Calculated properties

## C (Fd-3m), Tc on C's site, charge +1, spin 1, about Td symmetry, nucleus: C with 3 C at 1.51 Å and 1 Tc at 1.84 Å, 1.84 Å from the atom with the most spin, mean of 4 alike
DD-PBE0 on HSE06 geometries results
isotropic HFCC for ¹³C: -13.3 MHz
b(¹³C) (where A∥ = a + 2b): -0.09 MHz
atomic spin population (Voronoi partitioning): 0.019 electrons

## 3C-silicon carbide (F-43m), Pt<sub>Si</sub>, 3C polytype, charge 0, spin 1, about Cs symmetry, nucleus: C with 4 Si at 1.88 to 1.89 Å, 4.76 Å from the atom with the most spin, mean of 4 alike, the lower in isotropic coupling's size of 2 such
r2SCAN on HSE06 geometries results
remark: the ground state is unsure; in a test radical the isotropic part was over 25% off the all-electron value
isotropic HFCC for ¹³C: 4.88 MHz
b(¹³C) (where A∥ = a + 2b): 0.61 MHz